Simulation summary

Q: What does DFT (r2SCAN) give for trigonal Co₆PtNi₂ (space group No. 164)?
A: The calculated bandgap is 0.0 eV.

Q: What does HSE12s give for cubic RhPtAl₂ (space group No. 225)?
A: The calculated bandgap is 0.0 eV.